Compound	Symmetry	System	Method	Remark	Result
AlGaInO6Sc	R3	-	DFT-LDA	doubtful: it includes the strain energy of another functional's geometry	heat of formation -2.81 eV/atom
Al3GaInO8	Cm	-	r²SCAN	-	volumetric mass density 4.872 g/cm3; average nearest-neighbor distance ⟨dNN⟩ 1.882 Å; cell parameter a 10.31 Å; unit-cell parameter b 5.759 Å; unit cell dimension c 4.930 Å; β (conventional cell) 113.6 deg
TaNb5In2	I4/mmm	-	vdW-DF-cx	doubtful: it includes the strain energy of another functional's geometry	ΔE_mix vs. P4/mmm Ta3In and P4/mmm Nb3In -6.814 meV per atom
SrIrZn2	P63/mmc	(10-10) surface, 7.4 Å film	MGGAC	doubtful	DOS near EF (about ±0.2 eV) 0.345 states/eV per atom